We ran PBEsol on Ag5CoAl4 (space group P4/mmm) and found that its calculated band gap is 0.00 eV.

Measurements on PbGeO3 (phase not stated) find a density of 6.54 g/cm³ (single crystal). We ran r²SCAN+rVV10 on lead metagermanate (PbGeO3) (space group Pmmn) and found that its density ρ is 7.752 g cm⁻³, its mean nearest-neighbor separation is 1.838 Å, its length of lattice vector a is 4.713 Å, its lattice parameter b is 5.605 Å, its c lattice constant is 5.317 Å and its ⟨d⟩ from the Ge site to its 3 NNs is 1.716 Å.